Calculated properties

With ωB97M-V//r2SCAN+rVV10, we obtain for the reaction O-[C3H9Si]* + Ta(NtBu)(NMe2)3 → O-Ta(NtBu)(NMe2)2* + [C3H9Si]NMe2 (Ta(NtBu)(NMe2)3 = (tert-butylimido)tris(dimethylamido)tantalum) at a full inhibitor layer of (dimethylamino)trimethylsilane (bound by SiMe3(NMe2) + H* → SiC3H9* + C2H7N; 0.7 per nm²) on methylated amorphous SiO2 (a model of SiOCH), with 2.8 Si-CH3 and 1.4 OH per nm² (1.45 nm² cell) (remark: not checked against measurements; one patch of a glass that a learned potential made; the slab may have a lower form) a reaction energy (from the separated reactants to the adsorbed products) of -0.66 eV and a reaction energy (from the separated reactants to the separated products) of -0.42 eV.
With PBE0-D3(BJ) on r2SCAN+rVV10 geometries, we obtain for the reaction Si-O + NH3 → Si-NH2 + H-O of one molecule with one Si-O bond in vitreous Si$_{4}$O$_{5}$N$_{2}$ (one typical bond, r = 1.62 Å, θ(Si–O–Si) = 124°, nearest neighbors of attacked Si: 3 O and 1 N, of leaving O: 2 Si) (remark: a learned potential made the glass) a calculated gap of the cell at Γ (before the molecule comes) of 6.73 eV and a calculated gap of the cell at Γ (with the molecule beside it, before it reacts) of 6.18 eV.
With ωB97M-V//ωB97X-D3(BJ), we obtain for gaseous OsOF2 (name: difluorooxoosmium) (remark: not checked against measurements; spin-contaminated) an anion vertical detachment energy of 3.02 eV.
With ωB97X-D3(BJ), we obtain for gaseous CH2BrI⁺ (doublet, rearranged, cation of: bromoiodomethane) a shortest C-H distance of 1.084 Å, a C-Br distance of 1.916 Å and a C-I distance of 2.106 Å.
With rev-vdW-DF2, we obtain for AlH(EtCp) adsorbed on Al/Co-terminated CoAl(110) (remark: some starts fell apart, so it may be short-lived) a net Bader charge on the adsorbate of -0.28 e, a work function change on adsorption (one adsorbate per 0.91 nm²) of -1.27 eV and a highest harmonic wavenumber of the adsorbate of 3032 cm-1.
Calculations on an m-ZrO$_{2}$ ($\bar{1}$11) slab in vacuum (P21/c, 6 cation layers) (clean surfaces, 2 Al substituting for Zr and 1 O vacancy per 44 Å² cell, dopants in the central layers) with r2SCAN+rVV10 (remark: not checked against measurements; the doped film is only metastable; the k-mesh can miss a band edge) yield an ionisation energy (face with the higher vacuum level) of 6.87 eV, an ionisation energy (face with the lower vacuum level) of 6.83 eV, an electron affinity (face with the higher vacuum level) of 2.85 eV, an electron affinity (face with the lower vacuum level) of 2.80 eV and a calculated band gap (counting any surface states) of 4.02 eV.
With scalar-relativistic PBE0, we obtain for an isolated pair of neutral O and Ni atoms (lowest electronic state found, relative to the separate atoms) (remark: not checked against measurements) an interaction energy (0.9 Å apart) of 39.83 eV, an interaction energy (1 Å apart) of 21.47 eV, an interaction energy (1.1 Å apart) of 10.13 eV, an interaction energy (1.2 Å apart) of 3.327 eV, an interaction energy (1.3 Å apart) of -0.547 eV and an interaction energy (1.4 Å apart) of -2.578 eV.
Calculations on the SiH$_{2}$SiH$_{2}$ adsorbate on a Ni/Si-terminated NiSi(010) slab (bulk axes b < a < c) with r2SCAN+rVV10//rev-vdW-DF2 (remark: the same calculation in rev-vdW-DF2 missed its lab check; some starts fell apart, so it may be short-lived) yield a formation energy (against SiH4(g) and H2(g)) of -1.69 eV.
Calculations on Al(CH$_{3}$)$_{2}$(ads) → Al(CH$_{3}$)(ads) + CH$_{3}$(ads) on Cu(111) with rev-vdW-DF2 yield a Al-C distance in the transition state (breaking bond) of 2.88 Å, a magnitude of the transition state's imaginary frequency (rigid slab) of 107 cm-1, a net Bader charge on the adsorbate in the transition state of 0.72 e and a zero-point correction to the forward barrier of 0.00 eV.
With HSE06 on r2SCAN geometries, we obtain for a Zn atom (neighbours O at 1.95, 1.98, 1.99 and 2.48 Å; H at 1.77 Å; nearest metal Zn at 2.89 Å; 1.77 Å from the defect) at interstitial H (charge -1; as H on metal; nearest metals Zn at 1.8 Å, In at 1.9 Å, Zn at 2.5 Å, In at 2.7 Å and Ga at 3.3 Å) in amorphous 3:1:2 indium-gallium-zinc oxide (remark: such values missed their lab check; a learned potential made the glass; usually not the lowest form at this charge; includes a lasting rearrangement of the glass) a quadrupole coupling C_Q of ⁶⁷Zn of 17.4 MHz and a field-gradient asymmetry η of 0.78.
Calculations on Pd$_{6}$Ca$_{5}$Ge$_{6}$ (No. 229) (r2SCAN-optimized geometry) with LAK + Boltzmann transport with a constant mean free path (remark: the same calculation in r2SCAN missed its lab check; the mean Hall coefficient's sign depends on the scattering that is assumed) yield an ordinary weak-field Hall coefficient at 295 K (negative if electron-like) of 3.57 ×10⁻¹⁰ m³/C.
With transition-state theory on rev-vdW-DF2//r2SCAN+rVV10 (no better than guessing on published processes), we obtain for the initial uptake of MoCl5 after the inhibitor hexafluoroacetylacetone (enol) (100 Pa; a full layer wherever it stays) on clean Mo(110) compared with amorphous SiO$_{2}$ with an OH density of 4.1 nm⁻² (gas-phase precursor at a pressure of 10 Pa) (remark: this method missed its lab check on sticking probabilities; first steps on ideal surfaces, not a film's selectivity; one patch of a glass that a learned potential made; the slab has a lower form; this approach missed its lab check on selectivity; uptake on Mo(110) is rough; uptake on SiO2 may be too low) a log10 of the uptake rate on Mo(110) over that on SiO2 (250 °C) of -10.5.